Task: estimate the r2SCAN with HSE06 band edges result for a vanadium substitutional on lanthanum in LaHPo [P$\bar{6}$m2, no. 187].
Answer: (+/-) CTL above the VBM 1.47 eV and (+/-) CTL below the CBM 0.76 eV

Task: estimate the r2SCAN with HSE06 band edges result for B vacancy in YWB4 [Pbam] (site 4h at 0.21 0.81 0.5) (remark: further charges may be stable).
Answer: zero-phonon energy for electron capture at a centre of charge +1 0.24 eV, structural relaxation energy after a defect of charge +1 captures an electron 0.10 eV, average vibrational quantum for electron capture by a centre of charge +1 53 meV, lower limit of the Huang-Rhys parameter for electron capture at q = +1 2.0 and classical NMP barrier (e⁻ capture, initial charge state +1) 0.05 eV

Task: estimate the r2SCAN with HSE06 band edges result for a lanthanum-on-yttrium antisite in La$_3$YO$_6$ [R$\bar{3}$, no. 148] (3b site (0, 0, 0.5), under growth conditions most favorable to the defect).
Answer: formation energy with the Fermi level at midgap 0.10 eV

Q: What does HSE06 give for a tin substitutional on indium in RuIn$_3$ [P4$_2$/mnm, no. 136] (8j, frac. coords. 0.34 0.34 0.26)?
A: The (+/0) CTL above the VBM is 0.56 eV and the (+/0) CTL below the CBM is 0.00 eV.

Q: What does r2SCAN+rVV10 give for the (11-1) surface of Cs2GeSe3 [C2/m] (ending in Cs over Se)?
A: The vertical relaxation of surface cesium (negative towards the centre of the slab) is -0.22 Å.

Q: What does r²SCAN give for LuBiO$_3$(111) [C2/c, no. 15] (outermost layer a half-occupied layer of O, subsurface Bi)?
A: The calculated surface electronic gap is 3.20 eV.

Task: estimate the r²SCAN result for NdZn$_2$(101) [Imma, no. 74] (outermost layer 2 Zn, subsurface Nd).
Answer: isotropic surface stress f (tensile positive) 0.5 N/m

Task: estimate the r2SCAN+rVV10 result for ordered In$_{0.125}$Ga$_{0.875}$Sb(100) [F$\bar{4}$3m, no. 216] (outermost layer a half-occupied layer of Ga, subsurface 4 Sb).
Answer: surface energy per unit area 0.81 J/m²

Q: What does HSE06 give for a complex of a monovacancy and a monovacancy in diamond cubic silicon [Fd$\bar{3}$m, no. 227] (remark: the host may rearrange around v_Si(-2))?
A: The association energy for Fermi level at the conduction band minimum (positive means attraction) is 1.68 eV.

Task: estimate the r2SCAN with HSE06 band edges result for a vacant copper site in NaCuZrS$_3$ [Cmcm, no. 63].
Answer: (0/-) CTL above the VBM 0.01 eV and (0/-) CTL below the CBM 1.40 eV

Task: estimate the r²SCAN result for the (110) surface of KSb4F13 [I-4] (ending in half a plane of K over F).
Answer: energy of occupied surface states above the valence band maximum 0.11 eV and isotropic surface stress f (tensile positive) -0.2 N/m

Task: estimate the r2SCAN+rVV10 result for PtGe$_2$Te$_2$Se$_2$ [C2/m, no. 12].
Answer: electron affinity of an isolated layer 4.68 eV, vertical distance between the top and bottom atoms of a layer 6.25 Å, interlayer distance in the bulk crystal 8.10 Å and closest atomic contact between neighboring layers 3.64 Å